Simulation summary

| Formula | Symmetry | Method | Result |
|---|---|---|---|
| Ti2AgAl3 | R-3m | PBEsol | N(E) within ~0.4 eV of EF 0.881 states/eV per atom; spin polarisation near the Fermi level -1.25 % |
| Ga₂PtBa | R3̄m | r²SCAN | N(E) within ~0.4 eV of EF 0.650 states/eV per atom |